First-principles data

Within DD-PBE0 on HSE06 geometries, the P<sub>Si</sub>–C<sub>Si</sub> complex in 4H-silicon carbide (4H polytype, charge 0, spin 1/2, on the quasi-cubic site of Si and the quasi-cubic site of Si, about C1 symmetry, nucleus: Si with 4 C at 1.88 to 1.93 Å, 3.03 Å from the atom with the most spin) (remark: this charge is never the stable one) is found to have a Voronoi atomic spin population ρ of 0.016 electrons. Within r²SCAN on r²SCAN+rVV10 geometries, the adsorbed product of the step O-H* + ZrCp(NMe2)3 → O-Zr(C5H5)(NMe2)2* + HNMe2 on hydroxylated (-111) facet of m-HfO<sub>2</sub> bearing 2.3 terminal and 2.3 bridging OH groups plus 2.3 adsorbed H<sub>2</sub>O per nm² (coverage = 0.76/nm2) (remark: the product may have lower forms) is found to have a vacuum level with the adsorbate relative to that of the adsorbate-free surface of -0.12 eV. An O atom (bonded to 3 In and 1 Zn; 2.34 Å from the defect) at interstitial H (charge -1; as H on metal; nearest metals Zn at 1.7 Å, Zn at 2.0 Å, In at 2.0 Å, In at 2.8 Å and Zn at 3.3 Å) in amorphous In-Zn oxide (In:Zn = 1:2) was studied in HSE06 on r²SCAN geometries (remark: such values missed their lab check; a learned potential made the glass; it may ionize in a larger cell; usually not the lowest form at this charge), where its oxygen-17 quadrupolar coupling C_Q equals 2.36 MHz. Within PBEsol ΔSCF on HSE06 geometries, an O atom (bonded to 1 Si at 1.70 Å, 1 Hf at 2.11 Å and 1 Zr at 2.24 Å; 2.4 Å from the defect's centre; 0.4 Å into the orthorhombic Hf0.5Zr0.5O2 from the interface) at an O vacancy with 2 La in place of Zr and Hf beside it (charge 0; 0.8 Å into the orthorhombic Hf0.5Zr0.5O2 from the interface) in a stack of orthorhombic Hf0.5Zr0.5O2(100) on amorphous SiO2 (remark: atoms' shifts narrowly missed their lab check; one small model of the interface; the alloy is an ordered stand-in) is found to have an O 1s chemical shift relative to the same atom in the absence of the defect of 0.36 eV, an initial-state component of the O 1s CLS vs. the same atom in the defect-free cell of 0.49 eV and a core-hole screening contribution to the O 1s shift with respect to the same atom in the absence of the defect of -0.13 eV. Within r²SCAN+rVV10, polar Pca21 HfO<sub>2</sub> containing 12.5 La atoms per 100 cation sites and 3.12 compensating vacancies per 100 O sites (dopants successively filling adjacent cation sheets normal to [001]) (zero stress, Hf<sub>28</sub>La<sub>4</sub>O<sub>62</sub> supercell, single domain, axis 1 ∥ long axis, axis 3 ∥ P (fluorite reference)) (remark: not checked against measurements; the polar phase is strongly distorted) is found to have an elastic constant C<sub>44</sub> of 76 GPa, an elastic constant C<sub>55</sub> of 71 GPa and an elastic constant C<sub>66</sub> of 93 GPa. the reaction Ru(PhEt)(chd)* + O* → Ru(cyclo[C(CH2CH2)CHCHCHCHCH])(chd)* + OH* on Ru(10-15) precovered with 5.9 O per nm² (1.69 nm² cell, PhEt: ethylbenzene, chd: 1,3-cyclohexadiene) was studied in harmonic transition-state theory on optB88-vdW//rev-vdW-DF2 (remark: the same calculation in rev-vdW-DF2 missed its lab check on clean surfaces' barriers; a bond is so stretched that an adsorbate may be little more than its pieces; the layer rearranges into a higher form than its reference, and a lower one may exist; the barrier may be far too high, as the path may not begin at the reactant's lowest pose; the search may have missed a lower arrangement of the layer; may be too fast, as any rise to the separated fragments isn't counted), where its lg(k<sub>f</sub>/s⁻¹) at 200 °C, site-normalised, unit coverages equals -12.1, its lg(k<sub>f</sub>/s⁻¹) at 300 °C, site-normalised, unit coverages equals -7.8 and its lg(k<sub>f</sub>/s⁻¹) at 400 °C, site-normalised, unit coverages equals -4.8. Co dopant on the Si lattice site at the Shockley partial with 90° between its line and Burgers vector in silicon in Fd-3m, no. 227 (Burgers vector 1/6⟨112⟩, line along ⟨110⟩, glide plane (111), core structure: glide set, with the double-period reconstruction, one defect per 15.4 Å of line) was studied in r2SCAN (remark: this method missed its lab check), where its binding energy to the dislocation (positive = attractive) at a Fermi level 0.07 eV above the VBM equals 0.53 eV and its binding energy to the dislocation (positive = attractive) at a Fermi level 0.59 eV above the VBM equals 0.88 eV. A C atom (in a molecule with no bond to the surface; bonded to 3 H and N; one of 8 alike) of intact adsorbed Hf(NMe2)4 on β-Si<sub>3</sub>N<sub>4</sub>(0001) (6.0 NH<sub>2</sub>/nm², 6.0 NH/nm²) (coverage = 0.67/nm2) was studied in PBEsol ΔSCF on r²SCAN+rVV10 geometries (remark: its lab check passed, but had no case like this), where its C 1s core ionization energy (relative to the vacuum level of the surface with no adsorbate, calibrated using one experimental peak) equals 290.24 eV. Within DD-PBE0 on HSE06 geometries, Ge on C's site next to O on C's site in C in Fd-3m (charge +1, spin 1/2, about Cs symmetry) is found to have a N↑ − N↓ summed over all C atoms of 0.90 electrons, a N↑ − N↓ summed over all Ge atoms of 0.01 electrons and a N↑ − N↓ summed over all O atoms of 0.09 electrons. the splitting of the Si–O linkage of Si(NH<sub>2</sub>)<sub>2</sub>(OH)-OSiH<sub>3</sub> (a molecular model of silicon oxynitride) by H<sub>3</sub>PO<sub>4</sub> acting with the H<sub>3</sub>O⁺ cation in aqueous media (3 additional explicit water molecules, 1 M preassociated etchant, alternative associative pathway, not the lowest path found) was studied in LC-ωPBE-D3(BJ)/SMD//B3LYP-D4 (remark: this method missed its lab check; rough, as a constrained structure stands in for a saddle), where its largest free energy barrier at 25 °C measured from the reactants or any preceding minimum equals 48.0 kJ/mol. NbN in Fm-3m (in tension along [210], other stresses relaxed) was studied in RPBE (remark: in r2SCAN the structure is unstable, or nearly so, even before it's strained), where its true stress at 7.3% elongation equals 14.1 GPa and its true stress at 7.5% elongation equals 13.6 GPa. The reaction Cl(g) → Cl(surface) on initially bare ZrN(100), after adsorbing 7.2 Cl per nm² (0.84 nm² cell) was studied in r²SCAN+rVV10 (remark: not checked against measurements), where its avg. reaction energy, zero to current coverage equals -4.40 eV. Within r2SCAN, orthorhombic antipolar Hf<sub>0.5</sub>Zr<sub>0.5</sub>O<sub>2</sub> (space group No. 61, Pbca) containing gallium on 9.38% and phosphorus on 9.38% of its cation sites (0 GPa, Hf<sub>13</sub>Zr<sub>13</sub>Ga<sub>3</sub>P<sub>3</sub>O<sub>64</sub> quasirandom supercell, single configuration) (remark: not checked against measurements) is found to have a shortest lattice parameter of the pseudocubic cell of 4.994 Å, a second-longest pseudocubic lattice parameter of 5.127 Å and a longest edge of the pseudocubic cell of 5.228 Å. An O atom (bonded to 4 In; to 3 In without the defect; 3.73 Å from the defect) at interstitial H (charge -1; as a hydroxyl; nearest metals Ga at 2.4 Å, In at 2.5 Å, In at 2.6 Å, Ga at 2.6 Å and Ga at 2.8 Å) in amorphous In-Ga oxide (In:Ga = 1:1) was studied in r2SCAN (remark: such values missed their lab check; a learned potential made the glass; it may ionize in a larger cell; metals trap two of the electrons, and in HSE06 such forms are almost never as stable as charge +1; includes a lasting rearrangement of the glass), where its oxygen-17 quadrupolar coupling C_Q equals -3.35 MHz and its quadrupole asymmetry parameter η equals 0.20. The S<sub>Ge</sub>–In<sub>Ge</sub> complex in diamond-cubic germanium in Fd-3m, no. 227 (at the measured lattice, charge 0, spin 1/2, about C3v symmetry, nucleus: Ge with 4 Ge at 2.45 Å, 7.93 Å from the atom with the most spin, mean of 6 alike) was studied in HSE06 (remark: the cell is far too small for this state; sensitive to the k-mesh; the isotropic part lacks core polarization), where its ⁷³Ge hyperfine principal value A<sub>1</sub> (ordered by increasing magnitude) equals -11.8 MHz, its principal HFCC A(⁷³Ge), intermediate in magnitude equals -12.0 MHz and its germanium-73 hyperfine interaction along the principal axis of strongest coupling equals -12.6 MHz. Within CCSD(T)//ωB97X-D3(BJ), gaseous SeMe(NEt2) (name: (diethylamido)(methyl)selenium) (remark: not checked against measurements; the ion is at best metastable) is found to have an adiabatic IP of 7.20 eV. Within transition-state theory with Eckart tunneling on ωB97M-V//ωB97X-D3(BJ), the gas-phase ligand-exchange reaction NiHCl + SiH<sub>4</sub> → NiH<sub>2</sub> + SiH<sub>3</sub>Cl (remark: not checked against measurements) is found to have a common logarithm of the high-pressure limiting rate coefficient in cm³ molecule⁻¹ s⁻¹ at 100 °C of -20.1, a common logarithm of the high-pressure limiting rate coefficient in cm³ molecule⁻¹ s⁻¹ at 200 °C of -18.4, a common logarithm of the high-pressure limiting rate coefficient in cm³ molecule⁻¹ s⁻¹ at 300 °C of -17.3 and a common logarithm of the high-pressure limiting rate coefficient in cm³ molecule⁻¹ s⁻¹ at 400 °C of -16.5. The P<sub>In</sub>–Mg<sub>In</sub> complex in cubic indium phosphide in F-43m, no. 216 (charge 0, C1 symmetry, local vibrational mode: the 8th highest of 12 found about its light atoms, in a phonon gap) was studied in r2SCAN (remark: further local modes may be missing), where its modal kinetic energy fraction (one P at 2.31 Å from the defect P) equals 0.03 and its vibration angle of the defect's Mg atom from a ⟨100⟩ direction equals 19 deg. rock salt-type AlN:Mg,Hf (25% Mg, 25% Hf, relative to all cations) (0 GPa, Al<sub>24</sub>Mg<sub>12</sub>Hf<sub>12</sub>N<sub>48</sub> quasirandom supercell, single configuration) was studied in r²SCAN+rVV10 (remark: this method missed its lab check), where its total energy difference with respect to the wurtzite phase equals 90.3 meV per formula unit. Within PBEsol on r²SCAN geometries, Fe<sub>Mo</sub> in molybdenum phosphide in P-6m2, no. 187 (remark: not checked against measurements) is found to have a heat of solution of iron (references: bulk Fe and bulk Mo) of 1.17 eV. Within r2SCAN, an O atom (bonded to 2 Ga and 2 Zn; 2.85 Å from the defect) at an O vacancy holding one H (charge -1; as H on metal; the missing O was bonded to 3 Ga; nearest metals Ga at 1.6 Å, Ga at 2.1 Å, Ga at 2.2 Å, Zn at 3.2 Å and Ga at 3.6 Å) in amorphous Ga-Zn oxide (Ga:Zn = 5:1) (remark: not checked against measurements; a learned potential made the glass; metals trap two of the electrons; without the cell's charged background, about 0.2 eV higher per unit of positive charge; with the core hole its sign may differ) is found to have an O 1s binding energy shift without final-state effects, relative to the O average in the defect-free film of 0.01 eV and an O 1s binding energy shift in the initial-state approximation, relative to the same atom without the defect of -0.10 eV. Within r2SCAN, an O atom (bonded to 3 In and 1 Zn; 2.66 Å from the defect) at an O vacancy holding one H (charge +1; as H on metal; the missing O was bonded to 1 Ga and 3 Zn; nearest metals Ga at 1.8 Å, Zn at 2.1 Å, Zn at 2.4 Å, Zn at 2.5 Å and In at 3.2 Å) in amorphous 3:2:1 indium-gallium-zinc oxide (remark: such values missed their lab check; a learned potential made the glass) is found to have an oxygen-17 quadrupolar coupling C_Q of -2.94 MHz and a quadrupole asymmetry parameter η of 0.46. Within r2SCAN, Ir incorporated on the Bi sublattice in Aurivillius-phase SrBi₂Ta₂O₉ in Cmc2₁, no. 36 (remark: the spin is unsure) is found to have a number of unpaired spins in charge state +6 of 0.0, a number of unpaired spins in charge state +2 of 2, a number of unpaired spins in charge state +1 of 1, a number of unpaired spins in charge state 0 of 0.0, a number of unpaired spins in charge state -1 of 1 and a number of unpaired spins in charge state -2 of 0.0. Within LAK on r²SCAN geometries, an H on metal at interstitial H (charge -1) in amorphous 3:1:2 indium-gallium-zinc oxide (remark: such values missed their lab check, which had only other elements; a learned potential made the glass; some sites aren't minima in HSE06; some sites include a lasting rearrangement of the glass; most sites probably have a lower form) is found to have a size of the quadrupole coupling C_Q of ²H, mean over the 10 sites where it's bonded to 1 In and 1 Zn of 0.053 MHz and an average absolute quadrupolar coupling constant C_Q of H-2, 3 sites bonded to 2 Zn of 0.066 MHz.